Calculated properties

[MACE-MPA-0 (machine-learned potential)] HfRuTiN3 (space group P3m1): elastic modulus C44 = 50.89 GPa, ν_VRH = 0.334, longitudinal sound velocity v_l (polycrystalline) = 4.900 km/s, transverse acoustic velocity v_T in polycrystalline form = 2.446 km/s, θ_D^el = 374.0 K
[PBEsol] orthorhombic ordered W0.5Mo0.5O3 (space group Imma), +1.5% uniaxial strain along [010], other dimensions held: energy difference ΔE with respect to the unstrained lattice = 4.411 meV atom⁻¹, applied uniaxial stress (σ > 0 for tension) = 7.373 GPa
[PBE] trigonal YScAlN3 (yttrium scandium aluminum nitride) (space group P3m1), +0.8% uniaxial strain along [1-100]: direction-averaged hole mass m_h (harmonic mean) = 0.430 mₑ, energy difference ΔE with respect to the unstrained lattice = 0.518 meV atom⁻¹, applied uniaxial stress (σ > 0 for tension) = 1.918 GPa
[PBEsol] rhombohedral LuGa2AlO6 (lutetium gallium aluminum oxide) (space group R3): elastic modulus C13 = 107.2 GPa, elastic modulus C33 = 271.7 GPa, elastic modulus C44 = 77.53 GPa, ν_VRH = 0.306, longitudinal sound velocity v_l (polycrystalline) = 6.511 km/s, transverse acoustic velocity v_T in polycrystalline form = 3.442 km/s
[PBE] cubic RuSi2 (ruthenium silicide) (space group Fm-3m): V/N = 15.3 Å³ per atom
[PBEsol] monoclinic Ni2AgCu3 intermetallic (space group Pm): unit-cell edge length a = 4.415 Å, unit cell dimension b = 2.592 Å, lattice parameter c = 6.270 Å, density ρ = 9.628 g/cc, average nearest-neighbor distance = 2.491 Å, β (conventional cell) = 91.02 °
[PBEsol] monoclinic ordered Hf0.5Zr0.5O2 (space group Pc): computed electronic band gap = 3.86 eV
[PBE] trigonal LiGaO2 (lithium gallium oxide) (space group P3m1) (remark: without LO-TO splitting): top zone-centre optical mode = 707 cm^-1
[PBE] hexagonal TiS (titanium sulfide) (space group P63/mmc), +1.5% biaxial strain in the (0001) plane: computed electronic band gap = 0.00 eV
[LDA] rhombohedral InAlGaScO6 (space group R3), -1.5% uniaxial strain along [0001]: energy difference ΔE with respect to the unstrained lattice = 1.696 meV atom⁻¹, applied uniaxial stress (σ > 0 for tension) = -3.568 GPa
[HSE06@PBE] MgSO4 (space group Cmcm): computed electronic band gap = 7.90 eV
[WC] cubic ZrCaO3 (space group Pm-3m): electron band mass = 0.50 mₑ
[vdW-DF-cx] Li2CuGaAs2 (space group R3m), at 10 GPa: near-Fermi-level density of states (DOS, window half-width ≈ 0.2 eV) = 0.063 states/eV per atom
[PET-MAD-S 1.6 (machine-learned potential)] rock-salt ZrC, +4.5% uniaxial strain along [001]: energy difference ΔE with respect to the unstrained lattice = 30.92 meV atom⁻¹, applied uniaxial stress (σ > 0 for tension) = 15.77 GPa
[GFN1-xTB (tight binding)] tetragonal SnTi3S8 (tin titanium sulfide) (space group P-4) (remark: doubtful: it relaxed to a cell whose proportions differ from the given one's by over 8%): electron band mass = 1.15 mₑ
[GFN1-xTB (tight binding)] tetragonal Ti4CN3 (space group P4/mmm), +1% uniaxial strain along [001]: V/N = 9.4 Å³ per atom